First-principles data

W16Mo15Os (space group Immm) / r2SCAN / mean atomic volume 15.7 Å^3/atom
Ni3Zn18Si19P40 (space group P1) / r2SCAN / heat of formation -0.36 eV atom⁻¹
BaNiP (space group P6_3/mmc) / r2SCAN / rigidity modulus 36 GPa / elastic modulus (E) 93 GPa
Nb3Sb4Te3 (space group Im-3m) / r²SCAN+rVV10 / mean atomic volume 23.9 Å^3/atom
BaIr2As2(001) slab (space group I4/mmm) / r²SCAN+rVV10 / work function φ 1.75 eV
Ti3InGa2 (space group Pmma) / r2SCAN / largest local moment 0.52 μB / magnetization 0.00 T / magnitude of the spin polarisation P at the Fermi energy 0.00 % / energy of the lowest non-ferromagnetic order relative to the ferromagnetic state -4 meV per magnetic atom
Dy4O5Se (space group P-3m1) / r2SCAN / ρ 8.83 g/cm3 / energy relative to competing phases 35 meV/atom
Zn4PS2Br (space group I-42m) / HSE06 / theoretical band gap 2.76 eV